DFT results

When monoclinic PtPd3La6Ge4 (C2, no. 5) is calculated with PET-MAD-S 1.6 (machine-learned potential), the vt (polycrystal) is 1.745 km s⁻¹ and the elastic-constant Debye temperature TD is 198.1 K.
When the neutral Te_Zn defect (site 4 of 5) in trigonal Zn5CdS4Te2 (P3m1, no. 156) (36-atom simulation cell, with respect to the elemental phases) is calculated with r2SCAN+SOC (remark: doubtful: it includes the strain energy of another functional's geometry), the E_form is 3.15 eV.
We ran r²SCAN on the (10-11) facet of rhombohedral Co2Sb3 (R-3c, no. 167) (t_film = 7.9 Å) and found that its average nearest-neighbor distance is 2.435 Å, its separation of the film's two opposite outermost atomic planes is 6.431 Å and its shortest interatomic distance d_min is 2.371 Å.
We ran mBEEF on tetragonal SnInMg14 (P4/mmm, no. 123) and found that its density of electronic states g(E) within roughly 0.4 eV on either side of the Fermi level is 0.406 states/eV per atom.
We ran BEEF-vdW on the (110) facet of tetragonal AlZn5Ag4 (P4/mmm, no. 123) (t_film = 7.9 Å) and found that its density of electronic states g(E) within roughly 0.2 eV on either side of the Fermi level is 0.336 states/eV per atom.
We ran SCAN+rVV10 on double perovskite HoBa2SbO6 (remark: not the ground state) and found that its highest spin moment of any atom is 3.891 Bohr magnetons.
When the neutral Hg_i defect in trigonal Zn2Hg3MgTe6 (P3m1, no. 156) (36-atom simulation cell, with respect to the elemental phases) is calculated with HSE06 (remark: doubtful: it includes the strain energy of another functional's geometry), the E_form is 1.87 eV.
When the (010) facet of orthorhombic Zn5NiSc6 (Cmmm, no. 65) (t_film = 20.8 Å) is calculated with SOGGA, the density of electronic states g(E) within roughly 0.2 eV on either side of the Fermi level is 0.826 states/eV per atom.
We ran HSE06 on As substituting for Cu in CuMoO4-III (P-1) (1 in 4) (remark: not the ground state; doubtful: it includes the strain energy of another functional's geometry) and found that its substitutional energy is 0.72 eV.
We ran MACE-MPA-0 (machine-learned potential) on tetragonal AgBSe2 (I-42d, no. 122) and found that its max. Γ phonon freq. (computed cell) is 495.8 cm^-1.
We ran r²SCAN on the (10-10) surface of TaCo3 (P63/mmc) (8.8 Å film) and found that its average nearest-neighbor distance is 2.431 Å, its separation of the film's two opposite outermost atomic planes is 7.162 Å and its shortest interatomic distance d_min is 2.366 Å.
When the neutral V_La defect in hexagonal HfLa3Sb5 (P63/mcm, no. 193) (periodic cell with 36 atoms) is calculated with HSE06, the density of electronic states g(E) within roughly 0.4 eV on either side of the Fermi level is 0.341 states/eV per atom.